{"formula": "insertion CuI(g) + SiCl2(g) → Cu(SiCl2I)(g)", "xc": "ωB97X-D3(BJ)", "Hirshfeld partial charge on Cu in the reaction product [e]": 0.30, "Hirshfeld partial charge on Si in the reaction product [e]": 0.07}